First-principles data

tetragonal Sc3PdNi2 [#123]
functional: DFT-r2SCAN
unit-cell parameter a: 3.184 angstrom
lattice parameter c: 9.670 angstrom
crystallographic density D_x: 6.074 g/cm3
mean distance to the closest neighbouring atom: 2.747 angstrom
shortest interatomic distance: 2.723 angstrom

triclinic Ba2LaRuO6 [#2], substitutional strontium on the barium site (Sr_Ba), 1 in 6
functional: DFT-r2SCAN
remark: not the ground state
unit-cell parameter a: 5.989 angstrom
lattice parameter b: 6.006 angstrom
lattice parameter c: 6.048 angstrom
mean dopant–neighbour distance over the 12 closest atoms: 3.005 angstrom
volume change per atom: -1.000 %

trigonal TiVInC [#164], substitutional zinc on the indium site (Zn_In), 1 in 8
functional: DFT-r2SCAN
unit-cell parameter a: 3.066 angstrom
lattice parameter c: 13.73 angstrom
mean dopant–neighbour distance over the 12 closest atoms: 2.995 angstrom
volume change per atom: -1.182 %

tetragonal Ti4Ru5Al [#123]
functional: DFT-r2SCAN
unit-cell parameter a: 3.056 angstrom
lattice parameter c: 15.21 angstrom
crystallographic density D_x: 8.463 g/cm3
mean distance to the closest neighbouring atom: 2.621 angstrom
shortest interatomic distance: 2.598 angstrom